[r2SCAN meta-GGA] the Σ57 (227)[1-10] symmetric tilt grain boundary in fcc Ir (remark: may include another fault beside the boundary): minimum Ir-Ir distance = 2.56 Å